Calculated properties

| compound | system | functional | remark | result |
|---|---|---|---|---|
| gaseous Ti(CH2tBu)Cl3 | name: trichloro(neopentyl)titanium | binary-encounter-Bethe (BEB) theory on G0W0 levels//ωB97X-D3(BJ) | not checked against measurements | maximum total electron-impact ionization cross section 28.0 Å²; electron energy at the peak of the ionisation cross section 72 eV |
| gaseous Ge(vinyl)4 | name: tetravinylgermane | binary-encounter-Bethe (BEB) theory on Hartree-Fock orbitals with an ωB97M-V threshold | this method missed its lab check | maximum total electron-impact ionization cross section 22.7 Å² |
| gaseous NiMe2(tmeda) | name: dimethyl(tetramethylethylenediamine)nickel | binary-encounter-Bethe (BEB) theory on G0W0 levels//ωB97X-D3(BJ) | not checked against measurements | maximum total electron-impact ionization cross section 35.5 Å²; electron energy at the peak of the ionisation cross section 78 eV |
| gaseous WCl5(NHtBu) | name: (tert-butylamido)pentachlorotungsten | binary-encounter-Bethe (BEB) theory on G0W0 levels//ωB97X-D3(BJ) | not checked against measurements | maximum total electron-impact ionization cross section 36.3 Å²; electron energy at the peak of the ionisation cross section 70 eV |
| gaseous AlCl(NMe3) | name: chloro(trimethylamine)aluminium | binary-encounter-Bethe (BEB) theory on Hartree-Fock orbitals with an ωB97M-V threshold | this method missed its lab check | maximum total electron-impact ionization cross section 16.9 Å² |
| gaseous SH(OiPr) | name: hydrido(isopropoxo)sulfur | binary-encounter-Bethe (BEB) theory on Hartree-Fock orbitals with an ωB97M-V threshold | this method missed its lab check | maximum total electron-impact ionization cross section 12.9 Å² |
| gaseous In(O2CH) | name: (formato)indium | binary-encounter-Bethe (BEB) theory on Hartree-Fock orbitals with an ωB97M-V threshold | this method missed its lab check | maximum total electron-impact ionization cross section 8.38 Å² |
| gaseous CClI | name: chloroiodomethylene | binary-encounter-Bethe (BEB) theory on G0W0 levels//ωB97X-D3(BJ) | this method missed its lab check | maximum total electron-impact ionization cross section 10.7 Å² |